First-principles data

monoclinic TaS<sub>3</sub> (tantalum trisulfide) (C2/m), for T = 600 K
functional: r²SCAN+rVV10
frequency below which heat is carried (50%): 51 cm-1
frequency below which heat is carried (90%): 133 cm-1

rhombohedral I2 O1 Pa1 (R3m), for T = 300 K
functional: r²SCAN+rVV10
frequency below which heat is carried (50%): 54 cm-1
frequency below which heat is carried (90%): 114 cm-1

monoclinic Cr1 La2 S6 Sc1 (P2<sub>1</sub>/c), for T = 600 K
functional: r2SCAN
frequency below which heat is carried (50%): 47 cm-1
frequency below which heat is carried (90%): 193 cm-1

tetragonal S2 Zr9 (I4<sub>1</sub>/amd), for T = 600 K
functional: r2SCAN
frequency below which heat is carried (50%): 47 cm-1
frequency below which heat is carried (90%): 115 cm-1

monoclinic Co1 O7 P2 Sr1 (P2<sub>1</sub>/c), for T = 300 K
functional: r²SCAN+U
frequency below which heat is carried (50%): 57 cm-1
frequency below which heat is carried (90%): 136 cm-1

K2AgAs (Cmcm), at 300 K
functional: r²SCAN+rVV10
frequency below which heat is carried (50%): 39 cm-1
frequency below which heat is carried (90%): 105 cm-1

triclinic C6 Ca3 Fe1 Mg2 O18 (P-1), for T = 600 K
functional: r²SCAN+U
frequency below which heat is carried (50%): 74 cm-1
frequency below which heat is carried (90%): 198 cm-1

monoclinic Al2 Mn1 S2 Se2 (C2), for T = 300 K
functional: r2SCAN
frequency below which heat is carried (50%): 40 cm-1
frequency below which heat is carried (90%): 95 cm-1

monoclinic Ca4 N4 Si1 (P2<sub>1</sub>/c), for T = 300 K
functional: r2SCAN
frequency below which heat is carried (50%): 63 cm-1
frequency below which heat is carried (90%): 207 cm-1

InMoO4 (C2/c), at 300 K
functional: r²SCAN+U
frequency below which heat is carried (50%): 66 cm-1
frequency below which heat is carried (90%): 292 cm-1

trigonal Ca1 P2 Zn2 (P-3m1), for T = 300 K
functional: r2SCAN
frequency below which heat is carried (50%): 64 cm-1
frequency below which heat is carried (90%): 120 cm-1

monoclinic O4 Sb2 Sr1 (C2/m), for T = 600 K
functional: r²SCAN+rVV10
frequency below which heat is carried (50%): 49 cm-1
frequency below which heat is carried (90%): 403 cm-1